compound & system & theory & remark & quadrupole coupling constant C_Q of ¹¹⁵In [MHz] & electric-field-gradient (EFG) asymmetry η \\
\hline
melt-quenched amorphous InGaZnO$_{4}$ (quench rate 3 K/ps) & In atom (bonded to 6 O; 2.58 Å from the defect) at interstitial H (charge +1; as a hydroxyl; nearest metals In at 2.6 Å, Zn at 2.6 Å, In at 2.6 Å, Ga at 2.7 Å and Zn at 2.9 Å) & DFT-r2SCAN & such values missed their lab check, which had only other elements; a learned potential made the glass; includes a lasting rearrangement of the glass & 221 & 0.84 \\